formula, space group, case, theory, remark, result, measured
monoclinic C2H10BN, P2_1/c, at 1.5 GPa, rVV10, -, volume 7.3 Å³/atom, -
orthorhombic carbon ditelluride, Pbcn, "biaxially strained by +2.4% in the (001) plane, cell otherwise fixed", HSE06+D3, -, mean distance to the nearest neighbour 1.896 Å; shortest distance from Te to its first shell of neighbours 1.896 Å; longest distance from Te to its first shell of neighbours 1.896 Å, -
trigonal Nb2Ta3Mo4, P-3m1, -, HISS, -, density of states within about 0.2 eV of the Fermi level 0.704 states/eV per atom, -
trigonal NbMo3S2Se6, P3m1, -, r²SCAN+D3(BJ), -, formation energy -0.86 eV/atom, -
CrVO4-type PVO4, Cmcm, spins up-down-up-down, optPBE-vdW, -, computed band gap 0.32 eV, -
cubic neptunium dihydride, Fm-3m, +2.4% (001) biaxial strain, PBEsol, not the ground state, density 11.61 g/cm³; mean distance to the nearest neighbour 2.233 Å; shortest distance from Np to its first shell of neighbours 2.233 Å; longest distance from Np to its first shell of neighbours 2.233 Å; strain normal to the (001) plane -4.076 %, "unstrained NpH2 (fluorite, Fm-3m): density 10.41 g/cm³"
cubic Li2RhGa, F-43m, +1.2% (001) biaxial strain, GW (G₀W₀@PBEsol), -, computed band gap 0.00 eV, -
rhombohedral Zr2IrRh3, R-3m, -, PET-OMat-S (machine-learned potential), -, bulk modulus 206 GPa, -